{"compound": "rhombohedral BeInAsTe", "space_group": "R3m", "method": "HSE", "calculated Eg [eV]": 0.60}
{"compound": "ceria (CeO2)", "space_group": "Fm-3m", "system": "temperature: 300", "lab value": "thermal conductivity 11.7 W/(m K) (320 K, sample density 6.20 g/cm3)", "method": "Boltzmann equation in r²SCAN", "κl,avg (300 K, phonon BTE, r2SCAN) [W/(m·K)]": 13.95, "lattice thermal conductivity along the least conductive direction at 300 K (r2SCAN) [W/(m·K)]": 14.0, "r2SCAN Boltzmann-transport lattice thermal conductivity anisotropy (highest/lowest direction) at 300 K": 1.00, "mean relative phonon linewidth at 300 K (BTE, r2SCAN) [%]": 2.23, "Wigner coherence term as a fraction of the total lattice thermal conductivity at 300 K (r2SCAN, Boltzmann transport) [%]": 3.70}
{"compound": "CuAu-ordered Ga0.5Al0.5N", "system": "temperature: 300, mass of: Al, mass: 69.7", "method": "Boltzmann equation in r²SCAN, with Al's mass set to 69.7", "directionally averaged κL at 300 K from the r2SCAN phonon BTE with one element's mass altered [W/(m·K)]": 225.89, "phonon thermal conductivity κph in the highest-κ direction at 300 K, from the Boltzmann equation with r2SCAN and a modified mass for one element [W/(m·K)]": 230.98, "lattice thermal conductivity along the least conductive direction at 300 K (BTE, r2SCAN, one element's atomic mass modified) [W/(m·K)]": 215.72, "κ_lat anisotropy ratio (max/min) at 300 K from the r2SCAN phonon BTE with mass substitution on a single element": 1.07, "isotopically pure average lattice thermal conductivity at 300 K (r2SCAN, BTE, one element's mass changed) [W/(m·K)]": 284.76, "r²SCAN BTE mode-averaged phonon linewidth normalized by frequency at 300 K with mass substitution on one element [%]": 0.18}
{"compound": "Zr3B4C", "space_group": "R-3m", "method": "r²SCAN", "r2SCAN resistivity of a square wire of width 8 nm at 300 K [μΩ-cm]": 34.6}
{"compound": "rhombohedral TaNbO3F3", "space_group": "R3m", "method": "r²SCAN, from the Fermi surface", "mean free-carrier plasma frequency ωpl [eV]": 2.76}
{"compound": "BeSiN2", "space_group": "P-4m2", "method": "DD-RSH-CAM", "calculated Eg [eV]": 5.66}
{"compound": "monoclinic indium selenide (InSe2)", "space_group": "C2/m", "method": "HSE", "calculated Eg [eV]": 0.86}
{"compound": "Heusler Fe2TiSi", "system": "temperature: 300", "method": "r²SCAN", "c-axis lattice thermal conductivity at 300 K from the Boltzmann transport equation with r2SCAN [W/(m·K)]": 78.60}
{"compound": "HgZn3Se4", "space_group": "I-42m", "method": "HSE", "calculated Eg [eV]": 1.62}
{"compound": "tetragonal hafnium cobalt rhodium antimonide (Hf2CoRhSb2)", "space_group": "I-42d", "system": "(102)-oriented surface, spin polarization neglected", "method": "r²SCAN", "surface energy per unit area [J/m2]": 1.81}
{"compound": "orthorhombic TiGeO4", "space_group": "P21212", "method": "r²SCAN+rVV10", "shear modulus G [GPa]": 110, "E-modulus [GPa]": 289}
{"compound": "cubic Ta6WMnFe8Sb8", "space_group": "F-43m", "method": "r²SCAN", "max. atomic moment [Bohr magnetons]": 3.76, "Js [T]": 0.09, "magnitude of the spin polarisation of the Fermi-level density of states [%]": 100, "energy change from FM to the most stable non-FM ordering [meV per magnetic atom]": 5.2}
{"compound": "K2Ge2TaNbO10", "space_group": "P-1", "method": "r²SCAN", "compression modulus [GPa]": 74}
{"compound": "β-cristobalite-type GeO2", "space_group": "I-42d", "lab value": "GeO2 (phase not stated): density 4.228 g/cm³ (given as specific gravity); GeO2 (rutile, P42/mnm): band gap 4.68 eV", "method": "HSE", "calculated direct gap Eg^dir [eV]": 6.00, "mass per unit volume [g/cm³]": 3.50, "energy relative to competing phases [meV atom⁻¹]": 10}
{"compound": "IrPTe", "space_group": "Pbca", "method": "HSE", "calculated Eg [eV]": 1.53}
{"compound": "trigonal scandium indium sulfide (ScIn2S4)", "space_group": "P-3m1", "method": "r²SCAN+rVV10", "mean atomic volume [A^3/atom]": 24.4}
{"compound": "trigonal yttrium silver telluride (YAgTe2)", "space_group": "P3m1", "method": "DD-RSH-CAM with spin-orbit coupling", "calculated Eg [eV]": 1.59}
{"compound": "trigonal intermetallic ZnGa2Al3", "space_group": "P-3m1", "method": "GGA-PBEsol", "mean atomic volume [A^3/atom]": 16.2}
{"compound": "tetragonal titanium tin oxide (TiSn5O12)", "space_group": "P-421m", "method": "HSE", "mass per unit volume [g/cm³]": 6.55, "energy relative to competing phases [meV atom⁻¹]": 20}
{"compound": "scheelite-type LuVO4", "space_group": "I41/a", "method": "HSE", "magnetic moment per atom [μB per atom]": 0.00}
{"compound": "monoclinic Bi3SbS6", "space_group": "C2/m", "method": "r²SCAN", "ΔHf [eV per atom]": -0.36}
{"compound": "monoclinic iron cobalt phosphide (Fe2CoP6)", "space_group": "P2/m", "method": "r²SCAN", "mean atomic volume [A^3/atom]": 12.7}
{"compound": "rhombohedral bismuth manganese hafnium oxide (Bi2MnHfO6)", "space_group": "R3", "method": "r²SCAN+U", "shear modulus G [GPa]": 20, "E-modulus [GPa]": 57}
{"compound": "tetragonal CuZnAuSiTe4", "space_group": "I-4", "system": "temperature: 300", "method": "Boltzmann equation in PET-OMat, on a structure that the potential relaxed and DFT didn't", "proportion of lattice thermal conductivity due to interband phonon tunnelling at 300 K (Boltzmann transport, machine-learned interatomic potential) [%]": 10.07, "four-phonon scattering fraction for heat-carrying phonons at 300 K (BTE, MLIP) [%]": 22.4, "cutoff MFP giving half of the total lattice thermal conductivity at 300 K by the BTE with a machine-learned force field [nm]": 18.4, "phonon thermal conductivity along a at 300 K from the BTE with MLIP force constants [W/(m·K)]": 1.13, "κL along b at 300 K (BTE, MLIP) [W/(m·K)]": 1.13, "c-axis κ_lat at 300 K from Boltzmann transport with a machine-learned force field [W/(m·K)]": 0.82}